Calculated properties

| Formula | Space group | Functional | Result |
|---|---|---|---|
| Ta₂WGe₂Si₄ | C222, no. 21 | DFT-LDA | volume per atom 14.3 A^3/atom |
| Bi2O2Te | I4/mmm | HSE | theoretical band gap 0.32 eV |